DFT results

According to WC, Li2NbOsO6 in R3 (-2.4% biaxial strain in the (0001) plane) has a theoretical E_gap of 0.00 eV.
At the DFT-PBEsol level, NiSnS2 in P-3m1 shows an average volume per atom of 17.2 Å^3/atom.
According to DFT-PBE, LiCo4Ge6 in I-42m has an a of 6.152 angstrom and a c-axis lattice parameter of 8.649 angstrom.
At the DFT-PBE level, Rb5AgSe3 in P-62m shows an average volume per atom of 42.6 Å^3/atom.
According to MS2, WAl3N4 in P-6m2 (on the lattice of WMo3N4) has a density of electronic states g(E) within roughly 0.2 eV on either side of the Fermi level of 0.404 states/eV per atom.
According to DFT-HSE06, WMo3O12 in Pm has a theoretical minimum direct band gap of 3.587 eV.
According to DFT-PBE, α-zirconium in P63/mmc has a density of electronic states g(E) within roughly 0.2 eV on either side of the Fermi level of 1.002 states/eV per atom and an avg. Fermi velocity vF of 3.377 10⁵ m/s.
At the PBE+D3(BJ) level, W2MoReS8 in Pmm2 (+1.5% uniaxial strain along [100], other dimensions held) shows a density of electronic states g(E) within roughly 0.4 eV on either side of the Fermi level of 0.242 states/eV per atom, a ΔE vs. the undeformed cell of 2.397 meV atom⁻¹ and a uniaxial normal stress (compression negative) of 2.739 GPa.
At the MACE-MPA-0 (machine-learned potential) level, TiTa2NbN4 in P2/m (remark: without LO-TO splitting) shows a highest phonon wavenumber at q = 0 (without LO–TO splitting) of 544 cm^-1.
At the SevenNet-0 (machine-learned potential) level, Zr3NbC4 in R-3m (-2% biaxial strain in the (0001) plane) shows an average volume per atom of 12.4 Å^3/atom.
At the rigid-ion Morse (force field) level, BaSrZrSnO6 in F-43m (-0.8% biaxial strain in the (001) plane) shows an average volume per atom of 14.0 Å^3/atom.
According to r2SCAN+D3(BJ), α-BeCl2 in Ibam (+1.5% uniaxial strain along [001]) has a me* of 0.62 m₀.
At the DFT-r2SCAN level, HfGeSi2O8 in P3 shows a ΔHf of -2.82 eV per atom.
According to DFT-PBEsol, CdZnSi2O6 in R3 has a crystal density of 5.609 g/cm^3, a mean nearest-neighbor separation of 1.839 angstrom, an a of 4.832 angstrom, a c-axis lattice parameter of 14.49 angstrom and an average Si-site bond length (6 nearest neighbors) of 1.804 angstrom.
According to DFT-PBE, YNbCS in R3m (at 1.5 GPa) has a density of electronic states g(E) within roughly 0.2 eV on either side of the Fermi level of 0.273 states/eV per atom and an avg. Fermi velocity vF of 3.199 10⁵ m/s.
At the RPBE level, SrHCl (strontium hydride chloride) in P4/nmm shows a theoretical minimum direct band gap of 4.270 eV.